At the r²SCAN+D3(BJ) level, V(In)[0] (site 4 of 4) in orthorhombic ordered InP0.25As0.75 (Cmm2) (supercell size: 32 atoms) shows a calculated widest gap near the Fermi level of 0.254 eV and a calculated gap between filled and empty levels of 0.000 eV.
At the PBE level, the orthorhombic Al2NiPt(100) surface (Pmn2_1) (film 6.2 angstroms in thickness) shows a mean distance to the nearest neighbour of 2.473 Å, a distance between the film's outermost nuclei of 4.116 Å and a shortest distance between two atoms of 2.430 Å.
According to non-SCC DFTB (tight binding), the (10-10) facet of hexagonal silicon carbide (SiC) (P6_3/mmc) (film 12.4 angstroms in thickness) has a surface energy of 1.43 J/m². When SiC (phase not stated) is measured, the mean surface energy is 2.8 J/m² (ceramic).
At the PBE level, the orthorhombic MoP3TaW(010) surface (Amm2) (film 9.7 angstroms in thickness) shows a density of states within about 0.2 eV of the Fermi level of 0.658 states/eV per atom.
At the LDA level, an atomically thin sheet of GePb3S4 shows a highest zone-centre vibration of the computed cell of 326.8 cm⁻¹.
At the PBE+D3(BJ) level, Pb substituting for Bi (site 2 of 3) in nevskite (BiSe) (P-3m1) (1 in 18) (remark: doubtful: the moment doesn't fit the electron count, so bands are partly filled on this k-mesh) shows a calculated gap between filled and empty levels of 0.000 eV.
At the PET-OMat-S (machine-learned potential) level, Zr2CoNiSi4 (Pm) shows a shear modulus (Hill average) of 66.07 GPa and a Young's modulus (Hill average) of 169.4 GPa.
At the PBEsol level, the orthorhombic ordered Ge0.5SiSn0.5C(100) surface (Imm2) (film 7.8 angstroms in thickness) shows a density of states within about 0.2 eV of the Fermi level of 0.162 states/eV per atom.
According to LDA, the orthorhombic Ge5Si(010) surface (Imm2) (slab thickness 6.0 Å, H-passivated) has a calculated band gap of 1.25 eV.
At the rVV10 level, the (10-10) facet of hexagonal hafnium nitride (HfN) (P6_3/mmc) (film 13.6 angstroms in thickness) shows a work function of 4.12 eV. When HfN (Fm-3m) is measured, the work function is 3.7 eV.
At the PBE level, the (010) facet of brookite (titanium dioxide) (film 9.3 angstroms in thickness) shows an electron affinity of 5.29 eV. When TiO2 (phase not stated) is measured, the electron affinity is 4 eV.
At the PBE level, the MnP-type chromium arsenide(010) surface (film 5.4 angstroms in thickness) shows a density of states within about 0.4 eV of the Fermi level of 0.663 states/eV per atom, a spin polarisation near the Fermi level of 40.68 % and a largest spin moment on one atom of 2.861 μB.